Computed values

crystal, space group, case, theory, remark, highest-frequency Γ mode without LO–TO splitting [cm-1]
CuHg2GaTe4, I-42m, -, PET-OMat-S (machine-learned potential), without LO-TO splitting, 177
Ca2AlNS2, Cmc21, -, PET-MAD-S 1.6 (machine-learned potential), without LO-TO splitting, 846
TiMnFePt, F-43m, -, MACE-MPA-0 (machine-learned potential), without LO-TO splitting, 226
Ir4Ag3, I4/mmm, -, DFT (PBEsol), without LO-TO splitting, 216
Pb2FeMoO6, P4/mmm, -, PET-OMat-S (machine-learned potential), without LO-TO splitting, 750
Lu2ScNbO7, Cmcm, -, MACE-MPA-0 (machine-learned potential), without LO-TO splitting, 934
Ca3CoO, Pm-3m, -, PET-OMat-S (machine-learned potential), without LO-TO splitting, 279
Ba2BiI, P4/mmm, -, DFT (r2SCAN), without LO-TO splitting, 108
Zr3Si5C8, P3m1, -, PET-OMat-S (machine-learned potential), without LO-TO splitting, 847
CaPd4O8, R-3m, -, PET-OMat-S (machine-learned potential), without LO-TO splitting, 529
TiVInC, P63mc, -, DFT (PBEsol), without LO-TO splitting, 678
C20H14N2S6, P21/c, at 1.5 GPa, r2SCAN+D3(BJ), without LO-TO splitting, 3203
In7PAs6, R3m, -, MACE-MPA-0 (machine-learned potential), without LO-TO splitting, 301
Y3NiZn2Al3, P-62m, -, MACE-MPA-0 (machine-learned potential), without LO-TO splitting, 272
Zr2NiAu3, P4mm, -, MACE-MPA-0 (machine-learned potential), without LO-TO splitting, 201
C16H22Br6F2P2Sn, P-1, -, SevenNet-l3i5+D3(BJ) (machine-learned potential), without LO-TO splitting, 3147